DFT results

Crystal & Space group & System & Method & Remark & Result \\
\hline
amorphous In-Ga-Zn oxide (In:Ga:Zn = 1:4:1) & - & Ga atom (bonded to 4 O; 3.70 Å from the defect) at an O vacancy (charge 0; the missing O was bonded to 3 Ga; nearest metals Ga at 1.5 Å, Ga at 1.7 Å, Ga at 2.3 Å, Ga at 3.1 Å and Zn at 3.1 Å) & r²SCAN & such values missed their lab check; a learned potential made the glass; the sign means little, as η is near 1 & ⁷¹Ga C_Q -27.5 MHz; asymmetry η_Q of the quadrupole coupling tensor 0.92 \\
gas-phase reaction TaCl4(NHiPr) → TaCl4(NH2) + propene & - & - & r2SCAN-D4//PBE0-D3(BJ) & not checked against measurements & enthalpy of activation, ΔH‡, at T = 298 K for one step 226.6 kJ mol⁻¹ \\
O-vacancy defect near the SiO2–4H-SiC(1-100) interface & - & site in the amorphous SiO2 film, 3.2 Å off interface 2, CN = 2 (Si) & r²SCAN & one site in one model; a metastable level in HSE06; not converged with the cell's size; the same calculation in HSE06 missed its lab check & E(+2/+1) − E_V in terms of the 4H-SiC valence band edge 0.13 eV \\
clean Si(001)-(2×1) & - & reaction SiH4(g) → SiH3* + H* (dissociative adsorption) at neighbouring atoms of two dimers in one row (bare Ge and bare Ge), 2.36 nm² surface cell & r2SCAN+rVV10 & - & ΔZPE‡ (transition state minus adsorbed state) -0.05 eV; ZPE contribution to the saddle-point energy relative to the separated reactants -0.02 eV; zero-point energy correction to the adsorption energy before reaction 0.03 eV \\
HBr-treated ZnO(10-10) (wurtzite, bare before treatment, 0.7 molecules adsorbed per nm²) & - & 1.34 nm² surface cell & r2SCAN+rVV10 & - & valence band maximum of the slab relative to vacuum -6.04 eV; conduction band edge position of the slab vs. vacuum -4.75 eV \\
gas-phase negative ion formation via e⁻ + IrCl2Br2 → IrClBr2 + Cl⁻ & - & - & r2SCAN-D4//ωB97X-D3(BJ) & not checked against measurements; a ground state's spin is unsure & thermodynamic threshold energy at 0 K -1.14 eV \\
the reaction Ir(cyclo[C(CH2)CHCHCHCH])(cod)* → Ir(cod)* + cyclo[C(CH2)CHCHCHCH]* on Ir(111) & - & cod: 1,5-cyclooctadiene & rev-vdW-DF2 & this method puts whole depositions too far uphill & ΔE of reaction with adsorbates at infinite separation -0.49 eV \\
hexafluoroacetylacetone (enol) adsorbed on 4H-SiC(0001), with one H on each top Si atom & - & non-dissociative adsorption, θ = 1.02 nm⁻² & rev-vdW-DF2//r2SCAN+rVV10 & not checked against measurements & adsorption energy, negative when adsorption is favourable -0.39 eV \\
Mo((CH3)3CN)2* → Mo((CH3)3CN)* + (CH3)3CN* on the Mo(321) surface & - & - & optB88-vdW//rev-vdW-DF2 & this method puts whole depositions too far uphill & ΔE of reaction with adsorbates at infinite separation -0.03 eV \\
amorphous In-Zn-O with In:Zn = 1:2 & - & O vacancy holding one H (charge 0; as H on metal; the missing O was bonded to 1 In and 3 Zn; nearest metals Zn at 2.0 Å, Zn at 2.2 Å, Zn at 2.3 Å, In at 2.4 Å and Zn at 2.7 Å) & HSE & not checked against measurements; a learned potential made the glass; it may ionize in a larger cell & energy relative to the average of the two neighboring charge states (positive if this form is never stable) 0.43 eV \\
methylated amorphous SiO2 (a model of SiOCH), with 2.8 Si-CH3 and 1.4 OH per nm² & - & reaction OH* + BuSH → SBu* + H2O (BuSH = butanethiol), 1.45 nm² cell & rev-vdW-DF2//r2SCAN+rVV10 & r2SCAN+rVV10 missed its lab check on barriers; one patch of a glass that a learned potential made; the slab may have a lower form & ΔE‡ (from the adsorbed state) 1.66 eV; apparent activation energy relative to the separated reactants 0.91 eV \\
gaseous Ga(iPrCp)3 & - & - & PBE0-D3(BJ) & - & shortest Ga-C bond in the coordination sphere of the central atom 2.014 Å; longest Ga-C bond length, centre to ligand 3.357 Å; q(Ga) of the central atom, IAO 0.88 e; net Bader charge on the Ga center 1.30 e \\
bare Cu(111) surface & - & bis(ethylcyclopentadienyl)ruthenium adsorbed on a full inhibitor layer of acetylacetone (enol) (bound by Hacac → C5H7O2* + ½ H2; 2.7 per nm²), at a gas pressure of 10 Pa, in a 1.48 nm² simulation cell & transition-state theory on r2SCAN+rVV10 & not checked against measurements; with estimated vibrations & log10 θ_eq of the intact molecule at 250 °C, neglecting reactions -8.4 \\
N at the coincidence interface of Mo(110) with O-terminated α-quartz SiO2(0001) & - & one solute atom per 1.19 nm², matched at 17:6 surface cells, rotated by 4.7°, SiO2 strained by -0.9% and -4.3% & RPBE & not checked against measurements; an idealized interface, with no sites tried inside the SiO2; the partner has distorted & energy change on moving the solute from an interstitial site in bulk Mo to the most stable segregation site -1.53 eV \\
the gas-phase dissociation Ru(CO)(PF3) → Ru(CO) + PF3 & - & - & ωB97M-V//ωB97X-D3(BJ) & not checked against measurements; unsure, as CCSD(T) disagrees; a ground state's spin is unsure & bond dissociation energy at 0 K 1.50 eV \\
(2×1)-reconstructed Si(100) carrying one H on every dimer atom & - & etch step (*Si)2(*SiH)CH + H2O2(g) → (*Si)2CH(OH) + *SiH(OH) (H2O2 breaking the C-Si dimer bond; C in place of the reacting Si atom), 1.18 nm² surface cell & rev-vdW-DF2//r2SCAN+rVV10 & not checked against measurements & E(product) − E(separated reactants) -3.82 eV \\
an isolated pair of neutral Si and Tl atoms & - & lowest electronic state found, relative to the separate atoms & scalar-relativistic LDA & not checked against measurements; lacks spin-orbit coupling, which matters here & interaction energy ΔE_int at 1 Å 133.3 eV; interaction energy ΔE_int at 1.1 Å 84.54 eV; interaction energy ΔE_int at 1.2 Å 54.34 eV; interaction energy ΔE_int at 1.3 Å 35.11 eV; interaction energy ΔE_int at 1.4 Å 22.54 eV; interaction energy ΔE_int at 1.5 Å 14.16 eV \\
wet-etch reaction in which aqueous OH⁻ breaks the Ge-Ge bond of germanium modeled as a GeH(GeH3)F-GeH3 cluster & - & microsolvated by 3 extra waters, 1 mol/L etchant, associative route & PBE0-D3(BJ)/SMD//B3LYP-D4 & this method missed its lab check; no saddle was found, so a constrained structure stands in for it & Gibbs free energy of the first transition state (Ge-O bond formation) relative to the separated reactants at 25 °C 31.4 kJ mol⁻¹; ΔG‡ of TS2 (Ge–Ge scission, 25 °C) measured from the separated reactants 68.6 kJ mol⁻¹ \\
amorphous In-Zn-O with In:Zn = 1:3 & - & O atom (bonded to 2 In and 2 Zn; 2.71 Å from the defect) at interstitial H (charge -1; as H on metal; nearest metals In at 2.0 Å, In at 2.1 Å, Zn at 2.4 Å, Zn at 2.6 Å and Zn at 2.7 Å) & r²SCAN & such values missed their lab check; a learned potential made the glass; usually not the lowest form at this charge & ¹⁷O quadrupole coupling constant (C_Q) -1.35 MHz; asymmetry η_Q of the quadrupole coupling tensor 0.65 \\
clean m-HfO2(-111) & - & surface Hf atom (bonded to 6 O and H; 0.9 Å below the adsorbate-free surface's top heavy atom) beside reacted B2H6 (rearranged), areal coverage of 0.76 per square nanometer & r2SCAN+rVV10 & other products may be lower & shortest Hf–O bond length 2.04 Å; maximum Hf–O bond length 2.24 Å; length of the Hf–H bond 2.14 Å \\
amorphous SiOC (9 at.% C, no H, modeled as Si42C10O64) & - & reaction Si-C + H2O → Si-OH + H-C of one molecule with one Si-C bond, at one 1.94 Å Si–C bond selected for a low transition-state energy, attacked Si coordinated by 3 O and 1 C, leaving C by 4 Si at 106°, 110° and 114° to that bond & r2SCAN+rVV10 & this method missed its lab check on reaction energies; the glass is a bond-switching model & overall reaction energy from the free gas molecule and guest-free glass to the product (negative if downhill) -1.40 eV \\
the gas-phase dissociative ionization e⁻ + SeH(NMe2) → Se(NMe2)⁺ + H + 2 e⁻ & - & - & PBE0-D3(BJ)//ωB97X-D3(BJ) & not checked against measurements & thermodynamic threshold energy at 0 K 10.41 eV \\
a-In–Ga–Zn–O with cation ratio In:Ga:Zn = 4:1:1 & - & Zn atom (neighbours O at 1.90, 1.96, 2.02 and 2.08 Å; nearest metal Ga at 2.93 Å; 3.48 Å from the defect) at interstitial H (charge +1; as a hydroxyl; nearest metals Zn at 2.3 Å, In at 2.6 Å, Ga at 2.7 Å, In at 2.7 Å and In at 2.9 Å) & r²SCAN & such values missed their lab check; a learned potential made the glass; includes a lasting rearrangement of the glass & C_Q(⁶⁷Zn) -23.9 MHz; asymmetry η_Q of the quadrupole coupling tensor 0.18 \\
Si(OSiH3)(GeH3)2-GeH3 + HF2⁻(aq) (Si–Ge cleavage, cluster model of SiGe under native oxide) & - & microsolvated by 3 extra waters, 1 mol/L etchant, associative route & ωB97M-V/C-PCM//B3LYP-D4 & this method missed its lab check; rough, as its top isn't a saddle; ωB97M-V's barriers for Ge and SiGe are far above those from measured etch rates & ΔG‡ at 25 °C (maximum rise in G from the reactants or any prior minimum) 63.2 kJ mol⁻¹; log10(k_Eyring/s⁻¹) per bond at 25 °C with 1 mol/L etchant 1.7 \\
F⁻ formation from gas-phase InH2F⁻ by neutral loss of InH2 & - & - & ωB97M-V//ωB97X-D3(BJ) & not checked against measurements & fragmentation energy at 0 K 2.61 eV \\
bare non-crystalline InGaZnO4 & - & surface Ga atom (bonded to 3 O, and to O of the adsorbate; 2.0 Å below the adsorbate-free surface's top heavy atom) beside intact adsorbed hexafluoroacetylacetone (enol), areal coverage of 0.86 per square nanometer & HSE06 ΔSCF on r2SCAN+rVV10 geometries & its lab check passed, but had no case like this; one small patch, and a learned potential made the glass; at best metastable, as a reacted form is lower; a bond of the surface opens & Ga 2p3/2 binding energy shift relative to the substrate peak 0.70 eV \\
gas-phase reaction Si(NEt2)4 + NH3 → Si(NH2)(NEt2)3 + HNEt2 & - & - & PBE0-D3(BJ) & - & imaginary frequency of the transition state (absolute value) 948 cm-1; R_TS(N-H) for bond breaking 1.363 Å; R_TS(Si-N) for bond breaking 1.947 Å; transition-state N-H bond length (bond being formed) 1.193 Å; transition-state Si-N bond length (bond being formed) 2.088 Å \\
a-In–Ga–Zn–O with cation ratio In:Ga:Zn = 5:1:6 & - & Zn atom (bonded to 4 O at 1.92 to 2.08 Å) (the lower in coupling of 2 such), sample 3, generated by quenching, no defect introduced & LAK on r2SCAN geometries & such values missed their lab check; a learned potential made the glass & C_Q(⁶⁷Zn) 17.6 MHz \\
Si–Si bond scission by aqueous OH⁻ in SiH2(OH)-Si(SiH3)2GeH3 (SiGe cluster model) & - & microsolvated by 3 extra waters, 1 mol/L etchant, associative route & PBE0-D3(BJ)/SMD//B3LYP-D4 & this method missed its lab check; the change with temperature is unreliable & log10(k_Eyring/s⁻¹) per bond at 80 °C with 1 mol/L etchant 3.6 \\
TiN(001)/m-ZrO2(010)/TiN(001) stack with 5.5 extra O atoms per nm² & - & O atom (bonded to 2 Ti at 1.93 to 2.07 Å and 1 Zr at 2.13 Å; 2.0 Å into the monoclinic ZrO2(010) from the electrode's outer plane) in a stack & r2SCAN ΔSCF & atoms' shifts narrowly missed their lab check; one small model of the interface; the oxide's binding energies are probably too high & binding energy of the oxygen 1s core level from the Fermi energy, calibrated using one experimental line 529.73 eV \\
LiRh2Ge & Fm-3m, no. 225 & after r2SCAN structural relaxation & r2SCAN + Boltzmann transport with a constant mean free path & this method missed its lab check & low-field ordinary Hall constant at 295 K (positive if hole-like) 2.99 ×10⁻¹⁰ m³/C \\
gaseous OsBr4 & - & name: osmium tetrabromide & ωB97M-V//ωB97X-D3(BJ) & - & Os 5d contribution to the orbital occupied by the extra electron at the optimized anion geometry 83 %; Os 6s contribution to the orbital occupied by the extra electron at the optimized anion geometry 15 %; √⟨r²⟩ of the excess-electron orbital at the anion's equilibrium structure 1.2 Å \\